First-principles data

crystal; symmetry; case; theory; remark; surface energy [J/m2]
Pd8ZnIn2; No. 12; (110)-oriented surface, thickness t = 3.9 Å; hybrid DFT (HSE06); doubtful: it includes the strain energy of another functional's geometry; 1.44
ordered In0.25Ga0.75P0.25Sb0.75; No. 1; (010)-oriented surface, thickness t = 10.7 Å; PET-OMAD-S (machine-learned potential); -; 0.45
MgCu5; No. 12; (100)-oriented surface, thickness t = 15.5 Å; hybrid DFT (HSE06); doubtful: it includes the strain energy of another functional's geometry; 1.50
Au8ZnAl2; No. 2; (001)-oriented surface, thickness t = 6.6 Å; DFT (PBEsol); -; 1.01
MnFe2PtNi2; P4mm; (110) surface, 5.6 Å film; DFT (r2SCAN); "not the ground state; doubtful: it includes the strain energy of another functional's geometry"; 2.08
BaCaGe; No. 62; (100)-oriented surface, thickness t = 17.0 Å; DFT (PBEsol); -; 0.88
ordered In0.5Al0.5As0.5Sb0.5; No. 59; (100)-oriented surface, thickness t = 7.5 Å; GAM; doubtful: it includes the strain energy of another functional's geometry; 0.15
Pt5Au; No. 123; (110)-oriented surface, thickness t = 7.9 Å; DFT (PBEsol); -; 2.04
PbTe2; No. 205; (001)-oriented surface, thickness t = 11.4 Å; DFT (r2SCAN); -; 0.18
Co2PtCu2; No. 71; (110)-oriented surface, thickness t = 8.4 Å; MACE-MPA-0 (machine-learned potential); -; 1.52
NbCo5; Cmmm; (100) surface, 3.6 Å film; hybrid DFT (HSE06); doubtful: it includes the strain energy of another functional's geometry; 1.86
Zr3Ti2TaN6; C2/m; (010) surface, 9.4 Å film; r2SCAN+SOC; doubtful: it includes the strain energy of another functional's geometry; 2.55
Ca3Mg4La; No. 123; (110)-oriented surface, thickness t = 11.1 Å; MACE-MPA-0 (machine-learned potential); -; 0.56
YF3; No. 165; (0001)-oriented surface, thickness t = 6.9 Å; AM05; doubtful: it includes the strain energy of another functional's geometry; 0.52
YScCu; P4/nmm; (101) surface, 11.1 Å film; DFT (LDA); doubtful: it includes the strain energy of another functional's geometry; 1.42
Y2Ni2Te; P-6m2; (11-20) surface, 4.0 Å film; HSE03; doubtful: it includes the strain energy of another functional's geometry; 1.05
RbScHgBr6; No. 149; (11-20)-oriented surface, thickness t = 10.6 Å; hybrid DFT (HSE06); -; 0.09
TaNb2WC4; No. 160; (11-20)-oriented surface, thickness t = 7.8 Å; hybrid DFT (HSE06); doubtful: it includes the strain energy of another functional's geometry; 3.18
Hf2CN4; No. 164; (11-20)-oriented surface, thickness t = 7.0 Å; optB88-vdW; -; 1.62
Ga2GeBi; No. 122; (110)-oriented surface, thickness t = 8.5 Å; DFT (r2SCAN); -; 0.49
Nb2Ti3C5; No. 12; (100)-oriented surface, thickness t = 8.9 Å; HISS; doubtful: it includes the strain energy of another functional's geometry; 4.19
Mg4In3; No. 176; (0001)-oriented surface, thickness t = 10.6 Å; HISS; doubtful: it includes the strain energy of another functional's geometry; 0.40
MgCd2STe2; No. 156; (11-20)-oriented surface, thickness t = 6.6 Å; r2SCAN+D4; -; 0.41
Ni3Sb; No. 139; (100)-oriented surface, thickness t = 9.2 Å; DFT (PBEsol); -; 1.97